Simulation summary

- a 6-atom Bi cluster on bare CoSi2(111), ending in a Si-Co-Si trilayer, unreacted with the surface: RPBE (remark: the same calculation in r2SCAN+rVV10 missed its lab check; a larger cell may hold a lower, longer shape) energy difference between heaped or upright and flat-lying structures (former minus latter) 1.58 eV
- MoCl5 adsorbed on bare wurtzite-phase ZnO(10-10), adsorbed as the whole molecule, 0.75 per square nanometre: HSE06-D3//r²SCAN+rVV10 (remark: not checked against measurements; a bond of the surface opens) adsorption energy (negative if bound) -3.82 eV
- a-SiO2 with OH coverage of 4.1 nm⁻², surface O atom (bonded to Si, and to Si of the adsorbate; 0.5 Å below the adsorbate-free surface's top heavy atom; one of 3 alike) beside the adsorbed product of the step O-H* + (O)2Si(OEt)2* → (O)3Si(OEt)* + EtOH (earlier: Si(OEt)4 binds at O-H and loses OEt as EtOH, then the grafted group loses OEt as EtOH to another O-H), surface concentration Γ = 0.69 nm⁻²: PBEsol ΔSCF on r²SCAN+rVV10 geometries (remark: its lab check passed, but had no case like this; one small patch, and a learned potential made the glass; the surface is metastable, as it has a lower form; the product may have lower forms) O 1s core ionization energy (relative to the vacuum level of the surface with no adsorbate, calibrated using one experimental peak) 538.17 eV, EB(O 1s) − EB(substrate O 1s) 0.00 eV
- non-crystalline WO3, reaction W-O + HCl → W-Cl + H-O of one molecule with one W-O bond, lowest located in a site search for this bond type: PBE0-D3(BJ) on r²SCAN+rVV10 geometries (remark: the same calculation in r2SCAN+rVV10 missed its lab check on reaction energies; a learned potential made the glass; its cells are open ones, with large voids; the search is unsure in glasses with a metal) reaction energy relative to the gas-phase molecule and the pristine glass (negative = exothermic) -0.96 eV
- initially bare β-Si3N4(10-10), after adsorbing 3.0 H per nm², 1.32 nm² cell: HSE06//r²SCAN+rVV10 (remark: a rebuilt layer, which a real surface needn't reach) HOMO level of the slab's upper half relative to vacuum -5.64 eV, conduction band minimum of the slab's upper half relative to vacuum -2.40 eV
- HBr adsorption complex on clean Ru(10-10), adsorbed as the whole molecule, 1.09 per square nanometre: r²SCAN+rVV10 (remark: at best metastable, as a reacted form is lower in r2SCAN+rVV10) q_ads (Bader, net) 0.07 e, work function change upon adsorption -0.64 eV
- gas-phase reaction Cu(thd) → Cu + thd, thd: 2,2,6,6-tetramethyl-3,5-heptanedionato: a collision-limit estimate on CCSD(T)//PBE0-D3(BJ) (remark: not checked against measurements; the program warned about an electronic state) common logarithm of an upper bound on the high-pressure-limit rate constant in s⁻¹ at 200 °C -21.9, common logarithm of an upper bound on the high-pressure-limit rate constant in s⁻¹ at 300 °C -14.9, common logarithm of an upper bound on the high-pressure-limit rate constant in s⁻¹ at 400 °C -10.0
- Ge•(Si₂Ge) dangling bond near the relaxed Si0.25Ge0.75(001)/SiO2 boundary, 1.4 Å into the Si0.25Ge0.75 from interface 1, total charge 0, reaction: Ge• + NH3 → Ge-NH2 + H: HSE06 hybrid DFT (remark: one path at one site in one model; the bonds that change differ from those named; the released atom ends up bonded, not free; an end point may not be fully relaxed; the products have a lower arrangement; not checked against measurements) energy of the final state with respect to the neutral dangling bond plus free NH3 1.01 eV
- rock-salt BaO with 2 Mg for Ba in 16 formula units, one quasi-random cell, stress-free, space group Cm: DD-PBE0 on r²SCAN+rVV10 geometries (remark: not checked against measurements) computed energy gap 4.43 eV
- reactant complex of the gas-phase addition MoO2(acac)2 + BH3 → MoH(O)(BH2O)(acac)2, singlet; acac: acetylacetonate: r²SCAN-D4//ωB97X-D3(BJ) (remark: not checked against measurements) H_rel (298 K, separated reactants as zero) -97.8 kJ/mol
- InMe3 adsorbed on GaAs(110), with one OH on each top Ga and one H on each top As, adsorbed as the whole molecule, 0.74 per square nanometre: r²SCAN+rVV10 (remark: the surface is metastable, as it has a lower form; at best metastable, as a reacted form is lower in r2SCAN+rVV10) q_ads (Bader, net) -0.05 e, adsorption-induced change in vacuum level, ΔE_vac 0.19 eV
- elementary step AlH(CH3)2* → AlH(CH3)* + CH3* on Al3Sc(111) (Al/Sc termination) precovered with 8.6 Cl per nm², A = 1.16 nm²: rev-vdW-DF2 (remark: this method missed its lab check on clean surfaces' barriers; any barrier to entering the layer is left out) ETS − E(gas-phase reactant) -0.13 eV
- H-terminated diamond(111), reaction NH2(g) + H* → NH3(g) (abstraction by a radical) at a surface C atom, surface supercell of 0.88 nm²: transition-state theory on r²SCAN+rVV10 (remark: this method missed its lab check on barriers) base-10 logarithm of the per-site rate (s⁻¹, per free site) of barrier crossing from the gas at 1 Torr and 700 °C 4.2, base-10 logarithm of the per-site rate (s⁻¹, per free site) of barrier crossing from the gas at 1 Torr and 900 °C 4.2, base-10 logarithm of the per-site rate (s⁻¹, per free site) of barrier crossing from the gas at 1 Torr and 1100 °C 4.3
- hydroxylated monoclinic HfO2(-111), with 2.3 terminal OH and 2.3 bridging OH per nm², after 3.1 exchanges per nm² of OH for Cl, one impact of a neutral 25 eV Ar atom, incident along the normal, on a line that passes 0.33 Å from Hf 1.4 Å below the top and 1.66 Å from O 0.9 Å below the top, slab at 0 K, at the moment of the greatest force on the projectile: r²SCAN molecular dynamics (remark: one trajectory, not a mean) F_projectile 73.1 eV/Å, instantaneous distance of the projectile from the nearest hafnium atom 1.58 Å, depth of the projectile relative to the highest host atom (positive below, negative above) -0.12 Å, projectile KE 1.62 eV
- WC (tungsten monocarbide) in No. 187, Cd diffusion by exchange with a vacancy, substituting for C, as a complex with a vacant C site: optB86b-vdW on r²SCAN geometries (remark: not checked against measurements; an upper bound; activation energies built on it missed their lab check) migration barrier within the (001) plane 3.06 eV, upper bound on the 3D migration barrier 4.89 eV, maximum saddle-point energy of the dopant-moving jumps, with the lowest dopant–vacancy pair as zero 1.74 eV
- reaction Al(CH3)2(Cp)* → Al(CH3)(Cp)* + CH3* on Al/Cu-terminated η2-CuAl(001) (axes b < c < a): harmonic transition-state theory on rev-vdW-DF2 (remark: this method missed its lab check on barriers) lg(k_fwd/s⁻¹) at 200 °C 11.7, lg(k_fwd/s⁻¹) at 300 °C 11.8, lg(k_fwd/s⁻¹) at 400 °C 11.9, log10 of the backward rate constant in site⁻¹ s⁻¹ at 300 °C and unit coverages 11.0, common logarithm of the reaction probability per molecule striking the surface from the gas at 300 °C 0.0